First-principles data

Crystal; Space group; Theory; V/N [Å³/atom]
trigonal MgZn2F6; P-31m, trigonal; PET-MAD-S 1.6+D3(BJ) (machine-learned potential); 11.0